## HfF4(100), ligand transfer F* + Zn(C2H5)2 → C2H5* + ZnF(C2H5), which hands C2H5 to a top Hf atom (originally bonded to 6 F), 1.52 nm² cell
ωB97M-V//r²SCAN+rVV10 results
remark: r2SCAN+rVV10 missed its lab check on barriers; a higher saddle may lie on the way; the barrier may be largely the molecule's release from another site
reaction barrier with respect to the adsorbed reactant: 0.11 eV
ΔE_TS (relative to the separated reactants): -0.73 eV
barrier for the reverse step, starting from the adsorbed products: 0.38 eV
overall barrier including desorption (largest rise from any state to a later one): 1.98 eV

## a-Al2O3 with 7.2 OH/nm², reaction O-H* + AlMe3 → O-AlMe2* + CH4 (first ligand exchange), slab model with a 1.11 nm² lateral cell
rev-vdW-DF2//r²SCAN+rVV10 results
remark: r2SCAN+rVV10 missed its lab check on barriers; one patch of a glass that a learned potential made
activation energy with respect to the adsorbed reactant: 0.31 eV
energy of the transition state above the separated reactants: -1.31 eV
ΔE‡_rev (adsorbed products): 1.97 eV

## hydrogen-passivated Ge(100)-2×1 surface with one hydrogen atom on each dimer atom, etch step (*Ge)2(*GeH)Ge(CH3) + HF(g) → (*Ge)2GeF(CH3) + *GeH2 (HF breaking the Ge-Ge dimer bond), simulation box with 1.28 nm² in-plane area
rev-vdW-DF2//r²SCAN+rVV10 results
remark: r2SCAN+rVV10 missed its lab check on barriers
reaction barrier measured from the adsorbed initial state: 1.23 eV
ΔE_TS vs. isolated reactants: 1.04 eV
reverse barrier height: 1.34 eV

## adsorbate-free Co(0001), reaction Br* + H* → HBr (ligand's removal by adsorbed hydrogen; following HBr → Br* + H*), slab model with a 0.84 nm² lateral cell
rev-vdW-DF2//r²SCAN+rVV10 results
remark: not checked against measurements; a higher saddle may lie on the way; a lower path may exist
forward activation energy: 1.95 eV
ΔE‡_rev (adsorbed products): 0.00 eV
overall energy barrier including desorption (largest rise from any state to a later one): 2.25 eV

## α-cristobalite SiO2(101) with 4.9 single silanols per nm², etch step (*O)SiCl3 + Cl2(g) → *OCl + SiCl4(g) (Cl2 breaking the last Si-O back bond; once the site has reacted with 2 HCl), 1.63 nm² cell
RPBE//r²SCAN+rVV10 results
remark: r2SCAN+rVV10 missed its lab check on barriers; a lower path may exist
reaction barrier measured from the adsorbed initial state: 2.65 eV
ΔE_TS vs. isolated reactants: 2.81 eV
ΔE‡_rev (adsorbed products → TS): 1.79 eV
overall energy barrier (largest increase from any state to a subsequent one, including desorption): 2.81 eV

## β-Si3N4(0001) with 6.0 NH2 and 6.0 NH per nm², etch step (*N)SiF3 + Cl2(g) → *NCl + SiClF3(g) (Cl2 breaking the last Si-N back bond; once the site has reacted with 2 HF; the site also has a dative bond), 1.50 nm² cell
RPBE//r²SCAN+rVV10 results
remark: r2SCAN+rVV10 missed its lab check on barriers; a higher saddle may lie on the way; a lower path may exist; other bonds change too; the reference surface relaxed to a lower form
reaction barrier measured from the adsorbed initial state: 1.44 eV
ΔE_TS vs. isolated reactants: 1.48 eV
overall energy barrier (largest increase from any state to a subsequent one, including desorption): 1.48 eV

## amorphous ZrO2, reaction Zr-O + H2S → Zr-SH + H-O of one molecule with one Zr-O bond, at one 2.01 Å bond picked for a low transition state, with the attacked Zr bonded to 6 O, and the leaving O to 3 Zr at angles of 99° and 151° to the bond
PBE0-D3(BJ) on r²SCAN+rVV10 geometries results
remark: barely checked against measurements; a learned potential made the glass; other bonds change too; probably about 0.2 eV too low, to judge by coupled cluster on molecules; the search is unsure in glasses with a metal; the highest of 2 saddles; includes the molecule's move from another atom, where it may react more easily; next to no barrier is left with zero-point energy; the attacked bond doesn't fully break; a higher saddle may lie on the way
activation barrier ΔE‡ referenced to the molecule's most stable precursor state at the bond: 0.04 eV

## bare IrO2(110), etch step *Ir + *OH + HF(g) → *Ir-F + H2O(g) (HF turning OH into H2O; once the site has reacted with 1 HF), 1.20 nm² cell
RPBE//r²SCAN+rVV10 results
remark: not checked against measurements; its electronic state is in doubt; the saddle covers only part of the step
reaction barrier with respect to the adsorbed reactant: 0.13 eV
ΔE_TS (relative to the separated reactants): -0.39 eV

## ZnO(10-10) (wurtzite, P6_3mc, clean surface), etch step CH2F2(g) → CH2F (on 1 O and 1 Zn) + F (on 1 Zn), with the surface's Zn-O formed, and Zn-O parted (CH2F2 breaking its C-F bond), simulation box with 1.34 nm² in-plane area
RPBE//r²SCAN+rVV10 results
remark: not checked against measurements
reaction barrier measured from the adsorbed initial state: 1.36 eV
ΔE_TS vs. isolated reactants: 1.38 eV
reverse barrier height: 2.28 eV

## hydroxylated β-Ga2O3(010) with a terminal-OH coverage of 5.8 per nm² and a bridging-OH coverage of 5.8 per nm², reaction O-SnI3* + H2O → O-SnI2(OH)* + HI (co-reactant's ligand exchange; following O-H* + SnI4 → O-SnI3* + HI; the grafted Sn is bonded to one O and two OH of the surface), slab model with a 1.37 nm² lateral cell
r²SCAN+rVV10 results
remark: this method missed its lab check on barriers; a higher saddle may lie on the way; the barrier may be largely the molecule's release from another site; the saddle covers only part of the step
activation energy with respect to the adsorbed reactant: 1.38 eV
energy of the transition state above the separated reactants: 0.41 eV
overall energy barrier including desorption (largest rise from any state to a later one): 1.56 eV

## 2×1-reconstructed silicon (100) surface with each dimer capped by one OH and one H, every OH at the same end along the row, reaction O-H* + O-Zr(C5H5)(NMe2)2* → (O)2Zr(C5H5)(NMe2)* + HNMe2 (later ligand exchange; following O-H* + ZrCp(NMe2)3 → O-Zr(C5H5)(NMe2)2* + HNMe2; the grafted Zr is bonded to one O of the surface), simulation box cross-sectional area: 1.18 nm2
RPBE//r²SCAN+rVV10 results
remark: r2SCAN+rVV10 missed its lab check on barriers; may be largely strain
activation energy E_a: 0.32 eV
ΔE‡_rev (adsorbed products → TS): 0.63 eV
overall energy barrier including desorption (largest rise from any state to a subsequent one): 0.32 eV

## clean InSb (110) facet, reaction Sb(CH3)3(g) → Sb(CH3)2* + CH3* (dissociative adsorption; Sb(CH3)2 goes to the Sb atom and CH3 to the In atom) at two bonded surface atoms (bare In and bare Sb), slab model with a 1.80 nm² lateral cell
RPBE//r²SCAN+rVV10 results
remark: r2SCAN+rVV10 missed its lab check on barriers
activation energy with respect to the adsorbed reactant: 1.85 eV
energy of the transition state above the separated reactants: 1.73 eV
activation energy of the reverse reaction: 1.56 eV

## HfO2(-111) (monoclinic, chlorinated surface, 9.2 Cl/nm²), ligand transfer Cl* + Hdmae → dmae* + HCl (dmae = 2-dimethylaminoethoxide), which hands dmae to a top Hf atom (originally bonded to 4 O and 3 Cl), periodic surface cell, 1.31 nm² in area
RPBE//r²SCAN+rVV10 results
remark: r2SCAN+rVV10 missed its lab check on barriers; a lower path may exist; includes the strain of a crowded layer
reaction barrier with respect to the adsorbed reactant: 0.82 eV
ΔE_TS (relative to the separated reactants): 1.37 eV
overall barrier including desorption (largest rise from any state to a later one): 1.37 eV

## clean (110) InP, reaction As(CH3)3(g) → As(CH3)2* + CH3* (dissociative adsorption; As(CH3)2 goes to the P atom and CH3 to the In atom) at two bonded surface atoms (bare In and bare P), simulation box cross-sectional area: 1.47 nm2
rev-vdW-DF2//r²SCAN+rVV10 results
remark: r2SCAN+rVV10 missed its lab check on barriers; a higher saddle may lie on the way; a lower path may exist
ΔE‡ relative to the adsorbed reactants: 2.39 eV
ΔE_TS (vs. separated reactants): 1.39 eV
activation barrier for the reverse reaction: 2.33 eV

## (100) surface of Si0.5Ge0.5 in the 2×1 reconstruction with one H at each end of every dimer, etch step (*Ge)2GeH2 → the surface without it + GeH2(g) (GeH2 leaving; once the site has reacted with 1 H2), simulation box with 1.22 nm² in-plane area
RPBE//r²SCAN+rVV10 results
remark: r2SCAN+rVV10 missed its lab check on barriers; no saddle was found; one random arrangement of the alloy
reaction barrier height: 2.78 eV

## otherwise H-terminated diamond (110) surface, reaction H(g) + SiH2Cl* → SiH2* + HCl(g) (abstraction by a radical) at a surface C atom, co-adsorbed H on an adjacent C, slab supercell with 1.07 nm² surface area per side
ωB97M-V//r²SCAN+rVV10 results
remark: r2SCAN+rVV10 missed its lab check on barriers
activation energy with respect to the adsorbed reactant: 0.62 eV
energy of the transition state above the separated reactants: 0.65 eV
ΔE‡_rev (adsorbed products): 0.68 eV
overall energy barrier including desorption (largest rise from any state to a later one): 0.65 eV